{"compound": "m-HfO2", "system": "Nb_Hf-Y_Hf pair, most favourable atomic arrangement for each defect charge", "method": "r2SCAN", "remark": "not checked against measurements", "lowest eigenvalue of the elastic dipole tensor in charge state 0 (positive for lattice expansion) [eV]": 2.7, "middle principal value of the elastic dipole tensor Pij at q = 0 (positive = expands the crystal) [eV]": 4.2, "elastic dipole tensor, max. principal value (q = 0, > 0 for expansion) [eV]": 7.7}
{"compound": "alpha-Al2O3", "space_group": "R-3c", "system": "interstitial Hf, in the lowest form on its migration path", "method": "PBEsol", "remark": "not checked against measurements", "lowest of the three principal elastic dipole components, charge +2, Fermi level pinned to the VBM (positive = lattice dilation) [eV]": 34.1, "elastic dipole tensor, middle principal component, q = +2, EF at VBM, positive if the defect expands the lattice [eV]": 34.1, "most positive principal value of the elastic dipole tensor for charge state +2, Fermi level pinned at the VBM (positive for an expansive defect) [eV]": 57.1}
{"compound": "quartz (SiO2)", "space_group": "P3221", "system": "Al_Si-C_Si pair, most favourable atomic arrangement for each defect charge", "method": "HSE06", "remark": "the supercell may bias an open shell's anisotropy; not checked against measurements", "lowest of the three principal elastic dipole components, charge +1, Fermi level pinned to the VBM (positive = lattice dilation) [eV]": -6.2, "elastic dipole tensor, middle principal component, q = +1, EF at VBM, positive if the defect expands the lattice [eV]": -3.1, "most positive principal value of the elastic dipole tensor for charge state +1, Fermi level pinned at the VBM (positive for an expansive defect) [eV]": 7.4}
{"compound": "GaN", "system": "Li_Ga-S_N pair, most favourable atomic arrangement for each defect charge", "method": "HSEsol", "remark": "not checked against measurements", "lowest of the three principal elastic dipole components, charge +1, Fermi level pinned to the VBM (positive = lattice dilation) [eV]": 9.5, "elastic dipole tensor, middle principal component, q = +1, EF at VBM, positive if the defect expands the lattice [eV]": 17.8, "most positive principal value of the elastic dipole tensor for charge state +1, Fermi level pinned at the VBM (positive for an expansive defect) [eV]": 19.5}